Q: What does WC give for a Si dopant on a Ge site in barium gallium germanide BaGaGe [P6_3/mmc, no. 194] (dopant: Si, 25%)?
A: The mean density of states in a window of roughly ±0.4 eV centred on EF is 0.475 states/eV per atom.

Task: estimate the DD-RSH-CAM result for a neutral H interstitial defect in RbScS2O8 [P-3, no. 147] (simulation box of 36 atoms) (remark: doubtful: the cells may differ in a second way, such as a distortion that only some of them made, so their differences needn't come from the stated change).
Answer: calculated widest band gap in the vicinity of the Fermi level 9.078 eV and calculated E_LUMO − E_HOMO 9.078 eV

Q: What does PET-OMat-S (machine-learned potential) give for the (110) face of Mo-Ru compound MoRu2 [C2/m, no. 12] (5.2 Å slab)?
A: The surface energy is 2.82 J/m².

Task: estimate the r2SCAN+D3(BJ)-ATM result for a C dopant on a P site in Li5PS [P4/mmm, no. 123] (1/8 substitution).
Answer: total spin moment ms of the cell 1 Bohr magnetons and maximum site-projected spin moment 0.478 Bohr magnetons

Q: What does r2SCAN+SOC give for an ordered Hf1.5Zr0.5CN(11-20) slab [R3m, no. 160] (6.5 Å slab)?
A: The work function Φ is 3.25 eV.

Task: estimate the r2SCAN result for the yttrium germanide Y2Ge3 [C2/m, no. 12].
Answer: volume 21.8 Å³/atom

Q: What does HSEsol give for a neutral As-on-Co antisite in Sc5Co2As [Fmmm] (32-atom cell)?
A: The mean density of states in a window of roughly ±0.4 eV centred on EF is 0.622 states/eV per atom.

Q: What does HSE06 give for Fr2NiH2F2 [Fmmm, no. 69]?
A: The density is 5.122 g/cc, the mean nearest-neighbour (NN) spacing is 2.084 Å, the lattice parameter a is 8.292 Å, the unit-cell edge length b is 8.993 Å, the c lattice constant is 9.473 Å and the ⟨dNN⟩ for H is 1.564 Å.

Q: What does PBEsol+D3(BJ) give for the Ca-Au-Al compound CaAu2Al [R-3m, no. 166] (remark: doubtful: it includes the strain energy of another functional's geometry)?
A: The E_f is -0.58 eV/atom.

Task: estimate the HSE06 result for a cobalt antimonate(10-11) slab [P-31m, no. 162] (9.4 Å slab) (remark: not the ground state).
Answer: ionization potential 7.98 eV

Q: What does HSE06 give for a neutral Bi vacancy in Pd3AuBi2Sb6 [R-3] (48-atom cell)?
A: The mean density of states in a window of roughly ±0.4 eV centred on EF is 0.357 states/eV per atom.

Q: What does r2SCAN give for the U-Au-Al compound UAu2Al2 [Cmme, no. 67] (remark: not the ground state; doubtful)?
A: The volume is 19.9 Å³/atom.

Q: What does PBEsol give for an orthorhombic perovskite CaCrO3(001) slab (10.5 Å slab) (remark: not the ground state)?
A: The total magnetic moment per atom is 0.40 Bohr magnetons per atom.

Task: estimate the r2SCAN result for a Pb dopant on a Ta site in tantalum niobium molybdenum phosphide Ta2Nb2MoP5 [P-6m2, no. 187] (1/6 substitution).
Answer: lattice parameter a 3.332 Å, c lattice constant 16.66 Å, mean dopant–neighbour distance over the 6 closest atoms 2.724 Å and relative change in volume per atom 2.775 %

Q: What does SOGGA give for the (110) face of Nb-Rh-Pt compound Nb4RhPt3 [P4/mmm, no. 123] (9.9 Å slab)?
A: The calculated energy band gap is 0.00 eV.

Task: estimate the PBEsol result for the (001) face of La-Pd-Sn compound La8PdSn2 [C2/m, no. 12] (12.9 Å slab).
Answer: mean density of states in a window of roughly ±0.2 eV centred on EF 1.117 states/eV per atom